Computed values

DFT-r2SCAN predicts that Pd₂Sc₃Ge₄ in C2/m, no. 12 has a colour CIELAB (L*) of 77, a colour CIELAB (a*) of -2, a colour CIELAB (b*) of 3 and a colour CIELAB (C*) of 3.

DFT-r2SCAN gives Zr6PdP2 in P-62m a colour CIELAB (L*) of 80, a colour CIELAB (a*) of -1, a colour CIELAB (b*) of 5 and a colour CIELAB (C*) of 5.

DFT-r2SCAN predicts that Rh₄Zr₃Si₄ in Immm, no. 71 has a colour CIELAB (L*) of 77, a colour CIELAB (a*) of -1, a colour CIELAB (b*) of 1 and a colour CIELAB (C*) of 2.

DFT-r2SCAN gives NiZr₂Hf in Cmcm, no. 63 a colour CIELAB (L*) of 81, a colour CIELAB (a*) of -1, a colour CIELAB (b*) of 2 and a colour CIELAB (C*) of 2.

DFT-r2SCAN predicts that AlCo₂ScC in Cmcm, no. 63 has a colour CIELAB (L*) of 76, a colour CIELAB (a*) of -2, a colour CIELAB (b*) of 3 and a colour CIELAB (C*) of 4.

DFT-r2SCAN predicts that Sc3Au2Al3 in P-62m has a colour CIELAB (L*) of 80, a colour CIELAB (a*) of 0.00, a colour CIELAB (b*) of 3 and a colour CIELAB (C*) of 3.

DFT-r2SCAN predicts that Bi₂Pt₇MgP₂ in I4/mmm, no. 139 has a colour CIELAB (L*) of 83, a colour CIELAB (a*) of 0.00, a colour CIELAB (b*) of 1 and a colour CIELAB (C*) of 1.

DFT-r2SCAN predicts that Sn₂AgBa in Cmcm, no. 63 has a colour CIELAB (L*) of 74, a colour CIELAB (a*) of -1, a colour CIELAB (b*) of 3 and a colour CIELAB (C*) of 3.

DFT-r2SCAN gives YSc2SnC in P4/mmm a colour CIELAB (L*) of 72, a colour CIELAB (a*) of 0.00, a colour CIELAB (b*) of 3 and a colour CIELAB (C*) of 3.

DFT-r2SCAN gives Ba2RhPd in P21/m a colour CIELAB (L*) of 73, a colour CIELAB (a*) of 2, a colour CIELAB (b*) of -1 and a colour CIELAB (C*) of 2.

DFT-r2SCAN predicts that InCaLi₂ in Fm3̄m, no. 225 has a colour CIELAB (L*) of 74, a colour CIELAB (a*) of -2, a colour CIELAB (b*) of 1 and a colour CIELAB (C*) of 2.

DFT-r2SCAN gives Gd₂CI in P6₃/mmc, no. 194 a colour CIELAB (L*) of 57, a colour CIELAB (a*) of 3, a colour CIELAB (b*) of -9 and a colour CIELAB (C*) of 10.